Computed values

Q: What does SevenNet-l3i5 (machine-learned potential) give for a free-standing 2D crystal of ordered In0.375Ga0.625Se (-2% in-plane biaxial strain)?
A: The strain energy Es is 6.564 meV per atom and the average in-plane stress σ2D (+ tensile, − compressive) is -1.643 N/m.